First-principles data

DFT-r2SCAN gives Al at a Hf site in the (101) twin boundary of the monoclinic HfO2 polymorph (substituting on the most compressed Hf site, charge -1, one solute atom per 0.82 nm²) (remark: not checked against measurements; no finite-size charge correction) a segregation energy from a substitutional site in bulk HfO2 (negative if bound) of -0.15 eV.